| compound | symmetry | case | theory | remark | result |
|---|---|---|---|---|---|
| La6GeBi2Te3 | C2/m | neutral La interstitial, 36-atom cell | DFT-r2SCAN | - | maximum host-atom displacement 0.432 Å |
| La5Pd2Au | #140 | neutral Pd on the Au site, 32-atom host supercell, chemical potentials taken from the elemental phases | DFT-HSE06 | doubtful: it includes the strain energy of another functional's geometry | defect formation enthalpy ΔH_f -0.07 eV |
| TaV2N | C2/m | - | DFT-PBEsol | - | cell volume per atom 12.2 A^3/atom |
| InGaAl3N5 | #8 | Si atom occupying an Al lattice site (site 2 of 3), 1 of 9 replaced | DFT (LDA) | - | calculated max. energy gap near E_F 1.784 eV; calculated energy of the lowest unoccupied state relative to the highest occupied state 0.000 eV |
| TlGeSbBr6 | #149 | neutral Br interstitial, 27-atom host supercell, chemical potentials taken from the elemental phases | DFT-r2SCAN | - | defect formation enthalpy ΔH_f 0.73 eV |
| MgNi2Si2 | #139 | (100) facet, film 5.7 angstroms in thickness | DFT-HSE06 | - | DOS within ~0.2 eV of E_F 0.370 states/eV per atom |
| Sn3S2Se4 | - | 2D slab | r2SCAN+D3(BJ) | - | ionization potential (IP) 6.35 eV |
| Ti6Fe4AlIn | #139 | - | BEEF-vdW | - | calculated E_gap 0.00 eV |
| Zr2IrPtGaAl | Amm2 | - | DFT-r2SCAN | - | cell volume per atom 17.2 A^3/atom |
| Sr2PtH6 | #64 | neutral Sr-site vacancy, cell size N_atoms = 36 | r2SCAN+rVV10 | - | calculated max. energy gap near E_F 1.467 eV; calculated energy of the lowest unoccupied state relative to the highest occupied state 0.000 eV |
| 2H-TaS2 | P63/mmc | Sn substituting for Ta, 1 in 8 | DFT (LDA) | doubtful: the cells may differ in a second way, such as a distortion that only some of them made, so their differences needn't come from the stated change | DOS within ~0.4 eV of E_F 0.542 states/eV per atom |
| Ba4Cd2As3P | #8 | - | DFT-PBEsol | - | ΔH_f -0.89 eV atom⁻¹ |